First-principles data

compound & symmetry & system & method & computed band-gap energy [eV] \\
\hline
TeAs2 & P-3m1 & at 1 GPa & rev-vdW-DF2 & 0.00 \\